Simulation summary

[HSE06 hybrid DFT] V₄WZr (space group F4̄3m), under an applied pressure of 3 GPa: lowest q = 0 optical phonon frequency ν_opt (minus sign if imaginary) = 160.6 cm-1
[DFT (PBEsol)] AlNZr₂ (space group C2/m): atomic volume = 16.1 Å3/atom
[DFT-LDA] ordered Zr₀.₅Ti₀.₅Te₂ (space group P2/m), (100) plane strained biaxially by +2.4%: lowest q = 0 optical phonon frequency ν_opt (minus sign if imaginary) = 79.74 cm-1
[r2SCAN meta-GGA] Pb2CdS2Se (space group P-3m1), at 2 GPa (remark: without LO-TO splitting): maximum zone-center phonon frequency (no LO-TO splitting) = 255 cm-1
[SevenNet-l3i5 (machine-learned potential)] AlAs₆Ga₃In₃Sb (space group Cm): maximum zone-centre vibrational frequency of the computational cell = 312.5 cm-1, ΔH_mix relative to In₃Ga₄SbAs₆ (Cm) and In₃Al₄SbAs₆ (Cm) = -2.573 meV/atom
[mBEEF] BN₃Zr₄ (space group Pm3̄m): atomic volume = 12.5 Å3/atom
[r2SCAN meta-GGA] AgGaMg₂O₄ (space group I4̄2m): atomic volume = 12.6 Å3/atom
[r2SCAN meta-GGA] HKO₂Si (space group Cmcm) (remark: doubtful): reciprocal of the direction-averaged inverse hole effective mass = 4.798 m₀